Calculated properties

rev-vdW-DF2 run on CH3CH(CH3)OH(ads) → CH3CH(CH2)OH(ads) + H(ads) on Ru(0001) at a C2H5 precoverage of 4.9 nm⁻², in-plane cell area 1.02 nm² (remark: the layer has a lower arrangement that the search missed; the search may have missed a lower arrangement of the layer) finished: C-H distance in the transition state (breaking bond) = 1.53 Å, magnitude of the transition state's imaginary frequency (rigid slab) = 911 cm-1, net Bader charge on the adsorbate in the transition state = -0.17 e, zero-point correction to the forward barrier = -0.15 eV
rev-vdW-DF2 run on *CH3N(CH3)CH2CH(O)N(CH3)CH3 → *CH3N(CH3)CH(O)CHN(CH3)CH3 + *H over Co(0001) finished: C-H distance in the transition state (breaking bond) = 1.50 Å, magnitude of the transition state's imaginary frequency (rigid slab) = 985 cm-1, net Bader charge on the adsorbate in the transition state = -0.70 e, zero-point correction to the forward barrier = -0.15 eV
rev-vdW-DF2 run on Rh(hfac)(CO)2* → Rh(CF3C(O)CC(CF3)O)(CO)2* + H* on Rh(211) at 5.6 NH per nm² precoverage, 1.78 nm² cell, hfac: hexafluoroacetylacetonate finished: C-H distance in the transition state (breaking bond) = 1.65 Å, magnitude of the transition state's imaginary frequency (rigid slab) = 734 cm-1, net Bader charge on the adsorbate in the transition state = -1.17 e, zero-point correction to the forward barrier = -0.17 eV
rev-vdW-DF2 run on the reaction Ti(N(CH3)2)4* → Ti(CH3NCH2)(N(CH3)2)3* + H* on Si-terminated C54-TiSi2(111) precovered with 7.7 CH3 per nm², 1.82 nm² cell (remark: the surface itself rearranges) finished: C-H distance in the transition state (breaking bond) = 2.06 Å, magnitude of the transition state's imaginary frequency (rigid slab) = 82 cm-1, net Bader charge on the adsorbate in the transition state = -0.09 e, zero-point correction to the forward barrier = -0.12 eV
rev-vdW-DF2 run on the reaction C2H4* → CH2CH* + H* on Al/Cu-terminated θ-CuAl2(101) finished: C-H distance in the transition state (breaking bond) = 1.80 Å, magnitude of the transition state's imaginary frequency (rigid slab) = 965 cm-1, net Bader charge on the adsorbate in the transition state = -1.58 e, zero-point correction to the forward barrier = -0.16 eV
rev-vdW-DF2 run on reaction Ti(N(CH3)2)2Cl2* → Ti(CH3NCH2)(N(CH3)2)Cl2* + H* on Al-terminated Al3Ti(110) precovered with 17.1 Al per nm², in-plane cell area 1.4 nm² finished: C-H distance in the transition state (breaking bond) = 1.59 Å, magnitude of the transition state's imaginary frequency (rigid slab) = 944 cm-1, net Bader charge on the adsorbate in the transition state = -1.15 e, zero-point correction to the forward barrier = -0.18 eV
rev-vdW-DF2 run on the reaction CH3CH(CH3)OH* → CH3C(CH3)OH* + H* on Ir(111) precovered with 7.8 CO per nm², 1.03 nm² cell (remark: the barrier may be too high, as the path starts above the reactants' lowest state; the layer rearranges into a higher form than its reference, and a lower one may exist; the barrier may be too low, as DFT didn't follow the whole path) finished: C-H distance in the transition state (breaking bond) = 1.80 Å, magnitude of the transition state's imaginary frequency (rigid slab) = 166 cm-1, net Bader charge on the adsorbate in the transition state = 0.49 e, zero-point correction to the forward barrier = -0.16 eV
rev-vdW-DF2 run on the reaction CHCCHCC* → CCCHCC* + H* on Al/Ru-terminated RuAl(110) finished: C-H distance in the transition state (breaking bond) = 1.57 Å, magnitude of the transition state's imaginary frequency (rigid slab) = 907 cm-1, net Bader charge on the adsorbate in the transition state = -2.40 e, zero-point correction to the forward barrier = -0.15 eV
rev-vdW-DF2 run on the reaction CoCp2* → Co(cyclo[CCHCHCHCH])(Cp)* + H* on Co/Si-terminated CoSi(100) precovered with 2.6 N(CH3)2 per nm², 1.56 nm² cell finished: C-H distance in the transition state (breaking bond) = 1.53 Å, magnitude of the transition state's imaginary frequency (rigid slab) = 670 cm-1, net Bader charge on the adsorbate in the transition state = 0.12 e, zero-point correction to the forward barrier = -0.12 eV
rev-vdW-DF2 run on surface reaction HCHO* → HCO* + H* over Mo(110) in the presence of 2.3 adsorbed acac groups per nm², 1.75 nm² cell, acac: acetylacetonate (remark: the layer has a lower arrangement that the search missed) finished: C-H distance in the transition state (breaking bond) = 1.54 Å, magnitude of the transition state's imaginary frequency (rigid slab) = 958 cm-1, net Bader charge on the adsorbate in the transition state = -1.05 e, zero-point correction to the forward barrier = -0.12 eV
rev-vdW-DF2 run on reaction CH3C* → CH2C* + H* on Al-terminated D023-ZrAl3(110) finished: C-H distance in the transition state (breaking bond) = 1.66 Å, magnitude of the transition state's imaginary frequency (rigid slab) = 552 cm-1, net Bader charge on the adsorbate in the transition state = -2.19 e, zero-point correction to the forward barrier = -0.16 eV
rev-vdW-DF2 run on the reaction Ta(CH3)3Cl2* → Ta(CH2)(CH3)2Cl2* + H* on Si-terminated TaSi2(10-12) precovered with 6.5 CH3 per nm², 1.53 nm² cell (remark: the surface itself rearranges; the layer rearranges into a higher form than its reference, and a lower one may exist; a lower path, on which other bonds change too, may exist) finished: C-H distance in the transition state (breaking bond) = 1.69 Å, magnitude of the transition state's imaginary frequency (rigid slab) = 954 cm-1, net Bader charge on the adsorbate in the transition state = -1.55 e, zero-point correction to the forward barrier = -0.04 eV
rev-vdW-DF2 run on CH3CH2CCH* → CH3CH2CC* + H* on Co/Si-terminated CoSi2(110) finished: C-H distance in the transition state (breaking bond) = 1.59 Å, magnitude of the transition state's imaginary frequency (rigid slab) = 1232 cm-1, net Bader charge on the adsorbate in the transition state = -1.51 e, zero-point correction to the forward barrier = -0.21 eV
rev-vdW-DF2 run on Ni(CH2CHCH2)2* → Ni(CH2CHCH2)(CH2CHCH)* + H* on Cl-precovered Ni/Si-terminated NiSi(111) (5.2 Cl/nm²), in-plane cell area 1.16 nm² (remark: the barrier may be too high, as the path starts above the reactants' lowest state; the layer rearranges into a higher form than its reference, and a lower one may exist; the search may have missed a lower arrangement of the layer) finished: C-H distance in the transition state (breaking bond) = 1.40 Å, magnitude of the transition state's imaginary frequency (rigid slab) = 1134 cm-1, net Bader charge on the adsorbate in the transition state = -1.65 e, zero-point correction to the forward barrier = -0.14 eV
rev-vdW-DF2 run on reaction Sc(Me-amd)Cp2* → Sc(cyclo[CCHCHCHCH])(Me-amd)(Cp)* + H* on Al/Sc-terminated Al3Sc(111) precovered with 6.9 H per nm², 2.03 nm² cell, Me-amd: N,N'-dimethylacetamidinate (remark: the surface itself rearranges; the search may have missed a lower arrangement of the layer) finished: C-H distance in the transition state (breaking bond) = 1.64 Å, magnitude of the transition state's imaginary frequency (rigid slab) = 752 cm-1, net Bader charge on the adsorbate in the transition state = -0.92 e, zero-point correction to the forward barrier = -0.18 eV
rev-vdW-DF2 run on CH2CHCC* → CHCHCC* + H* on Si/Ti-terminated Ti5Si3(0001) (remark: the program warned about an electronic state) finished: C-H distance in the transition state (breaking bond) = 1.45 Å, magnitude of the transition state's imaginary frequency (rigid slab) = 848 cm-1, net Bader charge on the adsorbate in the transition state = -2.71 e, zero-point correction to the forward barrier = -0.16 eV
rev-vdW-DF2 run on Ni(CH2CHCH2)2* dissociation to Ni(CH2CHCH2)(CH2CHCH)* + H* on the Al/Ni termination of NiAl(110), H-precovered at 10.7 nm⁻², in-plane cell area 0.94 nm² (remark: the layer rearranges into a higher form than its reference, and a lower one may exist) finished: C-H distance in the transition state (breaking bond) = 1.84 Å, magnitude of the transition state's imaginary frequency (rigid slab) = 319 cm-1, net Bader charge on the adsorbate in the transition state = -1.62 e, zero-point correction to the forward barrier = -0.19 eV
rev-vdW-DF2 run on CH3CCHCCH2* dissociating to CH2CCHCCH2* + H* on Al/Cu-terminated η2-CuAl(001) (b < c < a) finished: C-H distance in the transition state (breaking bond) = 1.69 Å, magnitude of the transition state's imaginary frequency (rigid slab) = 952 cm-1, net Bader charge on the adsorbate in the transition state = -2.60 e, zero-point correction to the forward barrier = -0.20 eV
rev-vdW-DF2 run on reaction NiCp(NO)* → Ni(cyclo[CCHCHCHCH])(NO)* + H* on Ni-terminated δ-Ni2Si(100) (axes b < a < c) precovered with 2.9 N(CH3)2 per nm², in-plane cell area 1.05 nm² (remark: the surface itself rearranges) finished: C-H distance in the transition state (breaking bond) = 1.83 Å, magnitude of the transition state's imaginary frequency (rigid slab) = 708 cm-1, net Bader charge on the adsorbate in the transition state = -0.73 e, zero-point correction to the forward barrier = -0.16 eV
rev-vdW-DF2 run on CH2CHCHC* → CHCHCHC* + H* on Si-terminated HfSi(210) (b < c < a) finished: C-H distance in the transition state (breaking bond) = 1.72 Å, magnitude of the transition state's imaginary frequency (rigid slab) = 1060 cm-1, net Bader charge on the adsorbate in the transition state = -2.28 e, zero-point correction to the forward barrier = -0.18 eV